Calculated properties

| formula | space group | system | functional | remark | principal component of A(¹⁷⁷Hf) with the smallest absolute value [MHz] | ¹⁷⁷Hf principal hyperfine coupling constant (middle by magnitude) [MHz] | ¹⁷⁷Hf HFC principal value Aii (greatest in magnitude) [MHz] |
|---|---|---|---|---|---|---|---|
| ordered Hf0.5Zr0.5O2 | Pc | complex formed by a Ta-for-Hf substitution and an Y-for-Hf substitution, polar orthorhombic phase, Hf and Zr in alternate (001) planes, charge +1, spin 1/2, about C1 symmetry, nucleus: Hf with 7 O at 2.09 to 2.28 Å, 2.12 Å from the atom with the most spin | HSE06 hybrid DFT | a lower, rearranged state exists; the isotropic part lacks core polarization | -15.8 | -16.2 | -17.5 |
| HfO2 | Pca21 | C on O's site next to C on O's site, charge -1, spin 1/2, on the O site with 4 Hf at a mean 2.18 Å and the O site with 4 Hf at a mean 2.18 Å, about C1 symmetry, nucleus: Hf with 6 O at 2.03 to 2.86 Å and 2 C at 2.16 to 2.19 Å, 2.19 Å from the atom with the most spin | HSE06 hybrid DFT | hardly checked against measurements for such a metal; the electron may be partly the host's own; the orbital term is left out, and may be large; the isotropic part lacks core polarization | -12.0 | -13.0 | -14.6 |
| sapphire (aluminium oxide) | - | complex formed by a Hf-for-Al substitution and a La-for-Al substitution, charge 0, spin 1/2, about C3 symmetry, nucleus: Hf with 6 O at 2.06 to 2.11 Å, part of the defect and with the most spin | HSE06 hybrid DFT | hardly checked against measurements for such a metal; the orbital term is left out, and may be large; the isotropic part lacks core polarization | -1.01 | -1.01 | 26.1 |